DFT results

Compound  Space group  Functional  Result
C12H10FN3O  P21  HSE06  calculated lowest direct bandgap 3.03 eV; calculated band gap including spin-orbit coupling 2.92 eV
orthorhombic Li5PS4Cl2  No. 38  HSE06  calculated lowest direct bandgap 3.96 eV; calculated band gap including spin-orbit coupling 3.87 eV
cubic GeAs4S8  No. 216  HSE06  calculated lowest direct bandgap 2.07 eV; calculated band gap including spin-orbit coupling 1.45 eV
orthorhombic LiCaP  No. 62  HSE06  calculated lowest direct bandgap 2.03 eV; calculated band gap including spin-orbit coupling 2.02 eV
Ba3GdScS6  R-3c  HSE06  calculated lowest direct bandgap 2.94 eV
monoclinic RbZrS2F  No. 11  HSE06  calculated lowest direct bandgap 2.63 eV; calculated band gap including spin-orbit coupling 2.61 eV
BaSn2F11  Cmmm  HSE06  calculated lowest direct bandgap 4.41 eV; calculated band gap including spin-orbit coupling 4.41 eV
trigonal Fr2RuF6  No. 164  HSE06  calculated lowest direct bandgap 2.48 eV
tetragonal CuCrSbO6  No. 102  r2SCAN+U  calculated lowest direct bandgap 0.37 eV; calculated band gap including spin-orbit coupling 0.26 eV
CaMgCu2P2  P-3m1  HSE06  calculated lowest direct bandgap 1.51 eV; calculated band gap including spin-orbit coupling 0.16 eV; calculated minimum vertical band gap in the presence of SOC 1.50 eV
monoclinic Ag3PdF7  No. 8  HSE06  calculated lowest direct bandgap 1.80 eV; calculated band gap including spin-orbit coupling 1.74 eV
CsKTlBi  F-43m  HSE06  calculated lowest direct bandgap 1.12 eV; calculated band gap including spin-orbit coupling 0.00 eV
pyrochlore Lu2Ti2O7  Fd-3m  HSE06  calculated lowest direct bandgap 4.37 eV; calculated band gap including spin-orbit coupling 4.31 eV
orthorhombic Cu2ZrF8  No. 23  HSE06  calculated lowest direct bandgap 5.49 eV
C7H5Br2NO2  P-1  r2SCAN+rVV10  calculated lowest direct bandgap 2.93 eV
tetragonal Ti4O5  No. 87  HSE06  calculated lowest direct bandgap 1.53 eV